amorphous InGaZnO4, O atom (bonded to 1 In, 1 Ga and 2 Zn at 1.90 to 2.19 Å), defect-free, quenched sample 1 | DFT-r2SCAN (remark: such values missed their lab check; a learned potential made the glass) | electric quadrupole coupling constant C_Q of the O-17 nucleus 2.37 MHz | asymmetry parameter of the nuclear quadrupole interaction 0.29